rock-salt BaS [Fm-3m], (110) surface, 6.8 Å film; PBE0@PBE; ionisation energy 4.50 eV [experiment: BaS (cubic, Fm-3m): ionisation energy = 4.9 eV (298 K, photoelectric threshold)]
HfZr(112̄0) surface [#187], 9.5 Å film; GGA-PBEsol (remark: doubtful); electronic density of states near the Fermi level (within about 0.2 eV) 0.902 states/eV per atom